{"compound": "gas-phase reaction Zr(NH2)3(NMe2) → Zr(NH2)3 + NMe2", "method": "a collision-limit estimate on PBE0-D3(BJ)", "remark": "not checked against measurements", "log10(k∞,max/s⁻¹) at 200 °C": -19.3, "log10(k∞,max/s⁻¹) at 300 °C": -12.7, "log10(k∞,max/s⁻¹) at 400 °C": -8.0}
{"compound": "missing oxygen atom in amorphous In-Ga oxide with an In-to-Ga atomic ratio of 3:1", "system": "180-atom model no. 5", "method": "HSE06 (relaxed in HSE06) + transition-state theory with r2SCAN prefactors", "remark": "a learned potential made the glass; not checked against measurements; corrected for the glass's own relaxation", "log10 of the defect diffusivity in cm²/s, charge +2, 100 °C": -21.9, "log10 of the defect diffusivity in cm²/s, charge +2, 200 °C": -17.4, "log10 of the defect diffusivity in cm²/s, charge +2, 300 °C": -14.5, "log10 of the defect diffusivity in cm²/s, charge +2, 400 °C": -12.5}
{"compound": "zinc-blende SiGe", "system": "Ir substituting for Si, atomically ordered alloy, global-minimum geometry for each charge state q", "method": "hybrid DFT (HSE06)", "remark": "not checked against measurements", "(+1/0) charge transition level above the VBM at -1.5% hydrostatic volume change [eV]": 0.537, "(+1/0) charge transition level above the VBM at +1.5% hydrostatic volume change [eV]": 0.538, "(+1/0) transition level above the valence band maximum under -2% biaxial (001) in-plane strain, for the lowest-energy orientation [eV]": 0.314, "(+1/0) transition level above the valence band maximum under +2% biaxial (001) in-plane strain, for the lowest-energy orientation [eV]": 0.295, "(+1/0) charge transition level above the VBM at -1% strain under uniaxial stress along [110], most favorable defect orientation [eV]": 0.442, "(+1/0) charge transition level above the VBM at +1% strain under uniaxial stress along [110], most favorable defect orientation [eV]": 0.438}
{"compound": "Si(100)-(2×1) with the dangling bond of each dimer atom saturated by H", "system": "band of the Si-H stretch of SiH bonded to three Si (3 modes per cell) at the reacting site before the step Si-H* + Si(nPr)Cl3 → Si-Si(nPr)Cl2* + HCl, 1.2 nm² supercell", "method": "r2SCAN+rVV10", "min. harmonic freq. in the band [1/cm]": 2155, "highest harmonic normal-mode frequency within the band [1/cm]": 2159}
{"compound": "amorphous Ta2O5 with 4.7 OH per nm²", "system": "reaction O-H* + HfCp2Me2 → O-Hf(C5H5)2Me* + CH4 (HfCp2Me2 = bis(cyclopentadienyl)dimethylhafnium), 1.27 nm² cell", "method": "optB88-vdW//r2SCAN+rVV10", "remark": "r2SCAN+rVV10 missed its lab check on barriers; one patch of a glass that a learned potential made; the saddle covers only part of the step; the slab has a lower form", "Ea from the adsorbed state [eV]": 0.41, "apparent activation energy relative to the separated reactants [eV]": -1.07}
{"compound": "gas-phase dissociation MnMe(CO)3 → MnMe(CO)2 + CO", "method": "PBE0-D3(BJ)//ωB97X-D3(BJ)", "remark": "not checked against measurements; a ground state's spin is unsure", "bond dissociation energy at 0 K [eV]": 0.77}
{"compound": "otherwise H-covered Ge(001)-2×1, with its top layer of Si", "system": "gain peak (mostly the Si-H stretch of SiH bonded to two Ge) in the infrared difference spectrum (after less before, reacting groups only, field normal to the surface, 20 cm-1 line width) of the step Cl* + H* → HCl(g) (with both atoms from the first of two neighbouring top atoms that aren't dimerised (SiH-Cl and SiH-H); each site atom also has an outer H), 2.6 nm² supercell", "method": "r2SCAN+rVV10", "remark": "not checked against measurements; this method's intensities are noisy on Si and Ge, and weak ones by twofold or more; the product may have lower forms", "increase in infrared intensity per cell (equivalent single line of the same height) [km/mol]": 20}
{"compound": "amorphous SiO₂ with 4.1 OH/nm²", "system": "reaction Ru(chd)(CO)3 → Ru(chd)(CO)2* + CO (Ru(chd)(CO)3 = tricarbonyl(1,3-cyclohexadiene)ruthenium) at a full inhibitor layer of butylphosphonic acid (bound by BuPO3H2 + OH* → PC4H10O3* + H2O; 3.4 per nm²), less one molecule per cell,, 1.45 nm² surface unit cell", "method": "r2SCAN+rVV10", "remark": "not checked against measurements; from a constrained structure, not a true saddle; one patch of a glass that a learned potential made; the slab has a lower form", "apparent activation energy relative to the separated reactants [eV]": 1.39, "Ea from the adsorbed state [eV]": 2.23, "ΔETS, inhibited minus uninhibited surface, each at its best site [eV]": 0.51}